Formula & System & Functional & Remark & ¹¹⁵In quadrupolar coupling constant C_Q [MHz] \\
\hline
non-crystalline InGaZnO$_4$ formed by cooling at 270 kelvin per picosecond & In atom (bonded to 6 O; 3.38 Å from the defect) at an O vacancy holding two H (charge 0; as two H on metals; the missing O was bonded to 1 In, 1 Ga and 2 Zn; nearest metals Ga at 1.9 Å, Zn at 2.1 Å, Zn at 3.1 Å, In at 3.3 Å and In at 3.4 Å) & LAK on r²SCAN geometries & such values missed their lab check, which had only other elements; a learned potential made the glass; includes a lasting rearrangement of the glass & 144 \\